r2SCAN+rVV10 gives the ligand transfer F* + TiCl4 → Cl* + TiFCl3, which hands Cl to a top Sn atom (originally bonded to 5 O and 1 F) on fluorinated rutile SnO2(110) slab with 9.3 surface F per nm² (cell area 1.29 nm²) (remark: sensitive to the slab's thickness) an interatomic Cl-Sn distance in the activated complex (bond made by the reaction) of 2.85 angstrom, an interatomic Ti-F distance in the activated complex (bond made by the reaction) of 2.04 angstrom, a titanium-chlorine distance in the transition-state geometry, for the bond that breaks of 2.35 angstrom, a fluorine-tin distance in the transition-state geometry, for the bond that breaks of 2.06 angstrom and a lower bound on the barrier's imaginary frequency along the reaction coordinate at the transition state of 39 cm^-1.